nickel hafnium chloride NiHfCl6 [R-3, rhombohedral] by r2SCAN+U => density ρ 4.07 g/cc, formation energy ΔE_cp relative to the most competing phases 67 meV/atom